## Pd2Si3 [P63/mmc], +2.4% strain along the [0001] axis, no transverse cell relaxation
PBEsol results
density of states within about 0.2 eV of the Fermi energy: 0.297 states/eV per atom
energy difference ΔE with respect to the unstrained lattice: 7.345 meV atom⁻¹
uniaxial stress (tension positive): 6.011 GPa

## SrS4 [P2/m]
HSE06 results
remark: doubtful: it relaxed to a cell whose proportions differ from the given one's by over 8%
density of states within about 0.2 eV of the Fermi energy: 0.287 states/eV per atom

## In4NAs3 [Amm2], -1.5% biaxial strain in the (001) plane
v2-sregTM results
density of states within about 0.2 eV of the Fermi energy: 0.140 states/eV per atom

## Ni4N [Pm-3m], -2.4% biaxial strain in the (001) plane, other dimensions held
PBEsol results
density of states within about 0.2 eV of the Fermi energy: 1.553 states/eV per atom
near-EF spin polarization: -36.74 %
largest on-site spin moment: 0.610 Bohr magnetons
energy difference ΔE with respect to the unstrained lattice: 21.38 meV atom⁻¹
avg. in-plane stress (+ = tension): -15.62 GPa

## inverse Heusler Mn2RuSn
WC results
density of states within about 0.2 eV of the Fermi energy: 0.993 states/eV per atom
average band velocity magnitude at EF: 2.098 10⁵ m/s
near-EF spin polarization: -49.28 %
largest on-site spin moment: 3.495 Bohr magnetons

## LaSn2 [Fd-3m]
PBEsol results
density of states within about 0.2 eV of the Fermi energy: 0.801 states/eV per atom
intraband plasma frequency ωp (isotropic average): 4.740 eV
⟨ρλ⟩ (orientational average): 13.51 10⁻¹⁶ Ω m²

## PdCuO2 [C2/m], at the lattice parameters of PdAgO2
SG4 results
density of states within about 0.2 eV of the Fermi energy: 0.328 states/eV per atom

## Mn2CSb [P63/mmc]
PBEsol results
density of states within about 0.2 eV of the Fermi energy: 0.803 states/eV per atom
near-EF spin polarization: -28.62 %
C11: 200.9 GPa
C12: 100.2 GPa
C13: 24.49 GPa
C33: 75.88 GPa

## TiAu4Ag [C2/m], at the lattice parameters of HfAu4Ag
vdW-DF2 results
density of states within about 0.2 eV of the Fermi energy: 0.794 states/eV per atom

## Hf2WSn3 [R-3m]
mBEEF results
density of states within about 0.2 eV of the Fermi energy: 0.926 states/eV per atom

## PdSb2 [Pnnm]
PBEsol results
density of states within about 0.2 eV of the Fermi energy: 0.382 states/eV per atom
Voigt–Reuss–Hill shear modulus: 33.74 GPa
aggregate Young's modulus Y (VRH): 90.82 GPa
νH: 0.346
speed of sound (longitudinal, polycrystalline): 4.155 km s⁻¹
polycrystalline shear wave velocity: 2.017 km s⁻¹

## AgGeSeS2 [C2/m], biaxially strained by -1.5% in the (001) plane
optB88-vdW results
density of states within about 0.2 eV of the Fermi energy: 0.572 states/eV per atom

## Nb3Ru4Ir [I4/mmm]
HSE06 results
density of states within about 0.2 eV of the Fermi energy: 0.612 states/eV per atom

## WMoSi2C4 [P3m1], +2% uniaxial strain along [0001]
OFR2 results
density of states within about 0.2 eV of the Fermi energy: 0.429 states/eV per atom
energy difference ΔE with respect to the unstrained lattice: 5.629 meV atom⁻¹
uniaxial stress (tension positive): 8.075 GPa

## Sc3ZrSb2 [P-4m2]
HSE06 results
density of states within about 0.2 eV of the Fermi energy: 0.542 states/eV per atom

## Ca3Zn2Ga [P4/mmm], biaxially strained by -0.5% in the (100) plane
r2SCAN results
density of states within about 0.2 eV of the Fermi energy: 0.481 states/eV per atom
energy difference ΔE with respect to the unstrained lattice: 0.320 meV atom⁻¹
avg. in-plane stress (+ = tension): -0.334 GPa

## Ni3In2Se2 [R-3m], at a pressure of 4 GPa
r²SCAN+SOC results
density of states within about 0.2 eV of the Fermi energy: 0.484 states/eV per atom

## MgMoAu2 [P4/mmm], on the lattice of MgMoIr2
WC results
density of states within about 0.2 eV of the Fermi energy: 0.426 states/eV per atom
average band velocity magnitude at EF: 5.599 10⁵ m/s

## Ti4VPd3 [P4/mmm]
r2SCAN results
density of states within about 0.2 eV of the Fermi energy: 1.114 states/eV per atom

## TiCr2 [Fd-3m]
LDA results
density of states within about 0.2 eV of the Fermi energy: 0.548 states/eV per atom

## CaCdSi [P63/mmc]
LDA results
density of states within about 0.2 eV of the Fermi energy: 0.186 states/eV per atom
Voigt–Reuss–Hill shear modulus: 35.15 GPa
aggregate Young's modulus Y (VRH): 86.44 GPa
C11: 141.9 GPa
C12: 50.05 GPa
C13: 36.74 GPa

## BaLaTe2 [R-3m], biaxially strained by +2% in the (0001) plane
LDA results
density of states within about 0.2 eV of the Fermi energy: 0.492 states/eV per atom
average band velocity magnitude at EF: 5.408 10⁵ m/s
energy difference ΔE with respect to the unstrained lattice: 4.833 meV atom⁻¹
avg. in-plane stress (+ = tension): 1.081 GPa

## Mg4Al [I4/m]
PBEsol results
density of states within about 0.2 eV of the Fermi energy: 0.413 states/eV per atom
intraband plasma frequency ωp (isotropic average): 7.774 eV
ħω_p,ab: 7.701 eV
Drude plasma energy ħω_p along the c axis: 7.917 eV
⟨ρλ⟩ (orientational average): 9.090 10⁻¹⁶ Ω m²
ρλ figure of merit for basal-plane transport: 9.232 10⁻¹⁶ Ω m²

## VPd2Zn [P4/mmm]
PBEsol results
density of states within about 0.2 eV of the Fermi energy: 0.594 states/eV per atom
average band velocity magnitude at EF: 4.212 10⁵ m/s
Voigt–Reuss–Hill shear modulus: 86.64 GPa
aggregate Young's modulus Y (VRH): 225.8 GPa
C11: 347.9 GPa
C12: 81.05 GPa

## L12 MnPt3 [Pm-3m], biaxially strained by +2% in the (111) plane
PBEsol+SOC results
density of states within about 0.2 eV of the Fermi energy: 0.873 states/eV per atom
largest on-site spin moment: 3.748 Bohr magnetons
largest magnitude of the atomic orbital moment μL: 0.013 Bohr magnetons
experiment: unstrained MnPt3 (Cu3Au type, Pm-3m): ordered moment = 3.6 μB (for Mn, 77 K, neutron diffraction and magnetization)

## WMoRu3Ir3 [Amm2]
r2SCAN results
density of states within about 0.2 eV of the Fermi energy: 0.489 states/eV per atom

## La2YSnN [P4/mmm]
HSE06 results
density of states within about 0.2 eV of the Fermi energy: 0.592 states/eV per atom

## Ba2CuAuO4 [P4/mmm], biaxially strained by -3% in the (100) plane
PBEsol results
density of states within about 0.2 eV of the Fermi energy: 0.668 states/eV per atom
near-EF spin polarization: -18.25 %
largest on-site spin moment: 0.108 Bohr magnetons
energy difference ΔE with respect to the unstrained lattice: 14.15 meV atom⁻¹
avg. in-plane stress (+ = tension): -4.701 GPa

## Cu2Ga2O5 [R3m]
r2SCAN results
density of states within about 0.2 eV of the Fermi energy: 0.277 states/eV per atom
near-EF spin polarization: -99.96 %
largest on-site spin moment: 0.661 Bohr magnetons

## Ca2Cu2In [Immm], at the lattice parameters of Ba2Cu2In
HSE12s results
density of states within about 0.2 eV of the Fermi energy: 0.378 states/eV per atom

## SrRu3Ga2 [P6/mmm]
PBEsol results
density of states within about 0.2 eV of the Fermi energy: 1.023 states/eV per atom
near-EF spin polarization: -16.08 %
Voigt–Reuss–Hill shear modulus: 56.34 GPa
aggregate Young's modulus Y (VRH): 149.6 GPa
C11: 195.1 GPa
C12: 114.4 GPa

## KAlO3 [P4mm]
r²SCAN-L results
density of states within about 0.2 eV of the Fermi energy: 1.545 states/eV per atom